With r²SCAN on r²SCAN+rVV10 geometries, we obtain for a surface O atom (bonded to 2 Zr, and to C of the adsorbate; 0.1 Å above the adsorbate-free surface's top heavy atom) beside intact adsorbed CoCp(CO)2 on bare monoclinic ZrO2(-111) (coverage 0.75 per nm²) an atoms-in-molecules (AIM) charge on O in the ground state of -1.29 e.